Simulation summary

According to r2SCAN, Ta2FeAl3 (R-3m) has a root-mean-square Fermi velocity of 3.89 10⁵ m/s, a plasma frequency along a of 3.59 eV, a plasma frequency along b of 3.59 eV and a plasma frequency along c of 3.22 eV.

According to r²SCAN+rVV10, Be3SiPS2Cl3 (I212121) has an energy above competing phases of 41 meV/atom.

At the r2SCAN level, Pt4Ru (R-3m, #166) shows an energy above competing phases of 15 meV/atom and a states at Fermi level of 1.38 per eV per atom.

According to r2SCAN, the (110) surface of NiMgTb4 (F-43m, #216) (without spin polarization) has a work function of 3.27 eV.

At the r2SCAN level, PbPd2La (Pmma, #51) shows a bulk modulus of 77 GPa.

According to HSE06, Al7InMn3SrTe16 (P1, #1) has a formation energy of -0.67 eV/atom.

According to r2SCAN, the (0001) surface of Hf9SbTe17 (P3m1) has a surface energy of 0.05 J/m2.

At the r2SCAN level, Mo2V4N7 (P63mc, #186) shows a bulk modulus of 333 GPa.